Calculated properties

r²SCAN on HSE06 geometries run on OZn, sulfur–copper complex (S_O–Cu_Zn), charge 0, spin 1/2, about Cs symmetry, nucleus: S with 1 Cu at 2.22 Å and 3 Zn at 2.25 to 2.26 Å, part of the defect, 2.22 Å from the atom with the most spin (remark: the isotropic part lacks core polarization) finished: ³³S hfcc a_iso = 40.5 MHz, anisotropic ³³S hyperfine parameter b (A∥ = a + 2b) = 15.2 MHz
HSE06 run on monoclinic HfO2 (space group P21/c), S on O's site next to Ta on Hf's site, charge 0, spin 1/2, on the O site with 3 Hf at a mean 2.08 Å, about C1 symmetry, nucleus: S with 1 Ta at 2.32 Å, 2 Hf at 2.38 to 2.53 Å and 1 O at 2.66 Å, part of the defect, 2.32 Å from the atom with the most spin (remark: the isotropic part lacks core polarization) finished: ³³S hfcc a_iso = -7.76 MHz, anisotropic ³³S hyperfine parameter b (A∥ = a + 2b) = 1.26 MHz
DD-PBE0 on HSE06 geometries run on beta-Ga2O3 (space group C2/m), C on O's site next to S on O's site, charge +1, spin 1/2, on the O site with 3 Ga at a mean 1.91 Å and the O site with 3 Ga at a mean 1.91 Å, about C1 symmetry, nucleus: S with 1 C at 1.75 Å and 2 Ga at 2.23 to 2.35 Å, part of the defect, 1.75 Å from the atom with the most spin (remark: this charge is never the stable one; the isotropic part lacks core polarization) finished: ³³S hfcc a_iso = -1.72 MHz, anisotropic ³³S hyperfine parameter b (A∥ = a + 2b) = 11.1 MHz
DD-PBE0 on HSE06 geometries run on 4H-SiC (space group P63mc), S on C's site next to a vacancy of Si, 4H polytype, charge 0, spin 1, on the hexagonal site of C and the hexagonal site of Si, about Cs symmetry, nucleus: S with 3 Si at 2.16 to 2.17 Å, part of the defect, 3.04 Å from the atom with the most spin (remark: the isotropic part lacks core polarization) finished: ³³S hfcc a_iso = -7.02 MHz, anisotropic ³³S hyperfine parameter b (A∥ = a + 2b) = 0.18 MHz